Simulation summary

BaO6Cl2 in Fdd2, N substituting for O (site 2 of 3), 1 in 24 by r²SCAN => net spin moment of the cell 1 μB, largest spin moment on one atom 0.366 μB
monoclinic Pt5NiGeSi2 in #5, neutral Pt(Ge), 36-site supercell, all Δμ = 0 relative to the elemental phases by MS-PBEl (remark: doubtful: it includes the strain energy of another functional's geometry) => formation energy 2.04 eV
monoclinic Sn2Ge3Si7 in #8 by r²SCAN => lattice constant a 13.33 Å, lattice constant b 4.016 Å, lattice constant c 11.39 Å
orthorhombic LaZnSi in #63 by PET-OMAD-S (machine-learned potential) => bulk modulus 78 GPa
trigonal Mg6Pd2Zn in #164 by PET-OMAD-S (machine-learned potential) => bulk modulus 63 GPa
Al4CO4 in Cmc21, Pb substituting for Al (site 3 of 3), 12.5% Pb by optB88-vdW => net spin moment of the cell 1 μB, largest spin moment on one atom 0.267 μB
tetragonal AgCuHgSnTe4 in #82, neutral V(Sn), supercell size: 32 atoms by r²SCAN (remark: doubtful: the moment doesn't fit the electron count, so bands are partly filled on this k-mesh) => net spin moment of the cell 0.752 μB, largest spin moment on one atom 0.072 μB
cubic TaMo15 in #221, neutral Ta(Mo) (site 1 of 4), supercell size: 32 atoms by r²SCAN+SOC => density of states within about 0.4 eV of the Fermi level 0.518 states/eV per atom
monoclinic Cs2Li2ThSe4 in #12, neutral Li(Se) (3-fold site), supercell size: 27 atoms by DD-r²SCANH (remark: doubtful) => computed widest gap near the Fermi level 1.535 eV
Pt3ZrTeSe7 in P3m1, neutral Te-on-Se antisite (site 6 of 7), 36-atom cell by HSE06+D3(BJ) => density of states within about 0.4 eV of the Fermi level 0.131 states/eV per atom
orthorhombic In3NP2 in #44, (100)-oriented surface, d_slab = 7.9 Å by r²SCAN => mean distance to the nearest neighbour 2.257 Å, distance between the film's outermost nuclei 6.713 Å, shortest distance between two atoms 2.071 Å
trigonal MgZn3SSe3 in #156, neutral V(Zn) (next to 4 Se), 32-site supercell, all Δμ = 0 relative to the elemental phases by r²SCAN+SOC (remark: doubtful: it includes the strain energy of another functional's geometry) => formation energy 3.82 eV
monoclinic Hf2Co3Si4 in #14 by r²SCAN => shortest distance between two atoms 2.277 Å
monoclinic YMoN3 in #15, (001)-oriented surface, d_slab = 8.6 Å by HSE (remark: doubtful: it includes the strain energy of another functional's geometry) => surface energy 1.54 J/m²
orthorhombic Nb3MoN4 in #38 by r²SCAN => lattice constant a 2.937 Å, lattice constant b 5.715 Å, lattice constant c 10.16 Å
monoclinic Zr2Pt3Se10 in #12, freestanding sheet, 1L nanosheet by r²SCAN+D3(BJ) => electron affinity 4.61 eV
monoclinic PbBiO2F in #11, neutral V(F), 30-site supercell, all Δμ = 0 relative to the elemental phases by r²SCAN => formation energy 4.89 eV
monoclinic Sn4PtS8Se2 in #8, P(Se) (site 2 of 2), substitution level 1/4 by vdW-DF-cx => net spin moment of the cell 0.998 μB, largest spin moment on one atom 0.218 μB
cubic W3Cr in #225, (110)-oriented surface, d_slab = 6.5 Å by SCAN+rVV10 (remark: doubtful: it includes the strain energy of another functional's geometry) => surface energy 3.82 J/m²
monoclinic ZrSnS4 in #12, freestanding sheet, 1L nanosheet by r²SCAN+D3(BJ) => electron affinity 5.29 eV
monoclinic Hf4TiVN4 in #8 by r²SCAN => density of states within about 0.4 eV of the Fermi level 0.432 states/eV per atom, shear modulus (Hill average) 137.8 GPa, Young's modulus (Hill average) 343.1 GPa, energy of mixing from Hf2TiN2 and Hf2VN2 in the C2/m structure 10.18 meV/atom, Poisson's ratio (Hill average) 0.244, longitudinal speed of sound in a polycrystal 6.001 km/s
triclinic Mg4Zr3TiO12 in #2 by GGA-PBEsol (remark: doubtful: the cell and its end members may not have kept one structure) => energy of mixing from MgTiO3 and MgZrO3 in the Pnma structure 9.385 meV/atom
rhombohedral Al6AsP5 in #146 by PET-MAD-S 1.6+D3(BJ) (machine-learned potential) => elastic constant C44 38.52 GPa, highest zone-centre vibration of the computed cell 442.5 cm⁻¹, Poisson's ratio (Hill average) 0.258, Vickers hardness (empirical estimate) 7.122 GPa, longitudinal speed of sound in a polycrystal 7.424 km/s, transverse speed of sound in a polycrystal 4.240 km/s
platinum diselenide, Al(Pt) in a sheet, substitution level 1/12 by HSE (remark: doubtful: it includes the strain energy of another functional's geometry) => substitution energy -0.18 eV
rhombohedral IrRh2NiAl4 in #166 by r²SCAN-L => density of states within about 0.4 eV of the Fermi level 0.479 states/eV per atom
trigonal K2NaRhH6 in #164, Ba(K), substitution level 1/12 by r²SCAN => lattice constant a 5.799 Å, lattice constant c 5.627 Å, mean distance from the doped site to its 9 nearest neighbours 2.792 Å, change in volume per atom -0.707 %
rock-salt tin selenide, Br(Se), substitution level 1/16 by HSE (remark: doubtful: it includes the strain energy of another functional's geometry) => substitution energy 0.28 eV
rhombohedral Zr6CrN7 in #166, neutral V(Zr) (site 2 of 3), supercell size: 42 atoms by HSE12s => largest spin moment on one atom 2.614 μB
tetragonal Mg2CuGaSe4 in #121, S(Se), substitution level 1/20 by vdW-DF-cx (remark: doubtful: it includes the strain energy of another functional's geometry) => substitution energy -0.44 eV
hexagonal WO3 in P6/mmm, Ti substituting for W, 16.7% Ti by r²SCAN => computed gap between filled and empty levels 0.000 eV
triclinic In4Hf2SnO12 in #1 by GGA-PBEsol => median energy of the optical transitions 7.931 eV, energy of mixing from In4Sn3O12 and In4Hf3O12 in the P1 structure 8.873 meV/atom
Mo2RuNi, (100) film, about 8 Å thick ({110} on the underlying tetragonal axes) by GGA-PBEsol => lattice constant a 3.783 Å, lattice constant b 7.563 Å, mean distance to the nearest neighbour 2.564 Å, height between the outermost atoms 5.524 Å